Relaxed structures from a DFT study of a free-standing (011) film of 8 cation layers cut from polar orthorhombic (Pca21) Hf0.5Zr0.5O2; polar axis c, Hf and Zr in alternate planes, at +3% biaxial strain, bare, faces named by its polarization as cut

They can include metastable forms, forms that only their symmetry keeps from distorting, and reference structures, such as a clean host or a free molecule. Many lattices were held, and may come from another functional. Learned potentials proposed many of the starting structures, and made any amorphous part.

A film (8 Hf, 32 O and 8 Zr atoms), relaxed in r2SCAN+rVV10:
48
Lattice="5.4055 0 0 0.0187 7.3561 0 0 0 27.2" pbc="T T F"
O 2.687 6.895 6.997
O 3.726 3.038 7.512
Hf 2.319 1.444 7.684
Zr 2.78 5.076 7.871
O 1.33 3.428 8.021
O 0.381 0.989 8.115
O 4.558 5.242 8.77
Hf 5.059 3.007 9.075
O 3.079 1.22 9.436
O 1.809 5.788 9.442
Zr 0.102 6.965 9.689
O 0.18 1.564 10.485
O 3.736 3.592 10.81
O 1.117 3.746 11.012
Zr 2.22 1.947 11.19
O 4.299 6.499 11.298
Hf 2.427 5.319 11.47
O 1.555 7.186 11.485
O 3.709 1.615 12.638
Zr 5.01 3.536 12.635
Hf 5.353 0.064 12.908
O 1.063 1.935 12.988
O 0.758 5.303 13.029
O 3.333 4.688 13.161
O 3.977 7.096 14.397
O 1.26 0.02 14.637
Hf 2.736 1.624 14.56
O 4.558 2.875 14.633
Zr 2.231 5.429 14.858
O 1.89 3.341 15.185
O 0.481 5.283 16.01
Hf 0.147 3.252 16.332
Zr 4.968 7.095 16.308
O 3.403 1.274 16.468
O 3.209 5.679 16.519
O 0.638 1.398 17.003
O 4.269 3.588 17.924
O 1.61 3.677 18.094
O 4.694 6.59 18.287
Zr 2.783 1.863 18.385
Hf 2.896 5.304 18.623
O 2.156 7.236 18.584
Hf 0.464 0.02 19.628
Zr 0.08 3.556 19.628
O 4.331 1.589 19.67
O 1.388 1.884 20.004
O 1.13 5.425 20.007
O 3.904 4.642 20.203

A film (8 Hf, 32 O and 8 Zr atoms), relaxed in r2SCAN+rVV10:
48
Lattice="5.4055 0 0 0.0187 7.3561 0 0 0 27.2" pbc="T T F"
O 5.282 1.333 6.989
O 4.247 4.928 7.522
Zr 0.227 3.258 7.667
Hf 5.199 6.906 7.894
O 1.242 5.294 8.017
O 2.167 2.793 8.106
O 3.442 7.138 8.795
Zr 2.897 4.841 9.097
O 0.759 0.276 9.442
O 4.896 3.096 9.443
Hf 2.431 1.428 9.681
O 2.356 3.365 10.485
O 4.233 5.408 10.862
O 1.454 5.562 11.011
Hf 0.342 3.779 11.21
O 3.619 0.977 11.291
O 0.961 1.686 11.497
Zr 0.139 7.15 11.499
Hf 2.953 5.387 12.641
O 4.267 3.471 12.651
Zr 2.604 1.923 12.893
O 1.499 3.806 12.987
O 1.776 7.098 13.056
O 4.591 6.581 13.193
O 3.948 1.602 14.438
O 1.243 1.828 14.627
Zr 5.219 3.481 14.613
O 3.363 4.755 14.599
Hf 0.311 7.284 14.871
O 0.609 5.231 15.191
O 2.023 7.137 16.043
Hf 2.938 1.573 16.297
Zr 2.414 5.068 16.329
O 4.676 0.217 16.521
O 4.391 3.195 16.513
O 1.743 3.234 16.889
O 3.648 5.435 17.961
O 0.902 5.497 18.119
O 3.174 1.153 18.284
Hf 5.133 3.731 18.4
O 0.337 1.775 18.652
Zr 5.022 7.173 18.654
Hf 2.418 5.401 19.618
Zr 2.04 1.875 19.696
O 3.58 3.498 19.689
O 1.116 3.771 20.023
O 1.378 7.243 20.012
O 3.973 6.562 20.211
